Computed values

DFT (r2SCAN) run on TmMgGa (P-62m) finished: reflectance (450 nm) = 60 %, reflectance (550 nm) = 62 %, reflectance (633 nm) = 62 %, reflectance (650 nm) = 61 %
DFT (r2SCAN) run on V2Ru3 (I4/mmm) finished: reflectance (450 nm) = 66 %, reflectance (550 nm) = 67 %, reflectance (633 nm) = 66 %, reflectance (650 nm) = 65 %
DFT (r2SCAN) run on Sr2RhAgN (P4/mmm) finished: reflectance (450 nm) = 50 %, reflectance (550 nm) = 52 %, reflectance (633 nm) = 55 %, reflectance (650 nm) = 55 %
DFT (r2SCAN) run on InIr2Y2 (Immm) finished: reflectance (450 nm) = 46 %, reflectance (550 nm) = 42 %, reflectance (633 nm) = 47 %, reflectance (650 nm) = 48 %
DFT (r2SCAN) run on SrCa2Cu2Ge2 (R-3m) finished: reflectance (450 nm) = 55 %, reflectance (550 nm) = 54 %, reflectance (633 nm) = 47 %, reflectance (650 nm) = 45 %
r²SCAN+rVV10 run on AlMgAg2Se4 (I-4) finished: reflectance (450 nm) = 16 %, reflectance (550 nm) = 12 %, reflectance (633 nm) = 12 %, reflectance (650 nm) = 12 %
DFT (r2SCAN) run on Sn3SbAs4 (Cmmm) finished: reflectance (450 nm) = 82 %, reflectance (550 nm) = 79 %, reflectance (633 nm) = 79 %, reflectance (650 nm) = 78 %
r²SCAN+rVV10 run on Bi6PdIr (R-3) finished: reflectance (450 nm) = 65 %, reflectance (550 nm) = 70 %, reflectance (633 nm) = 72 %, reflectance (650 nm) = 73 %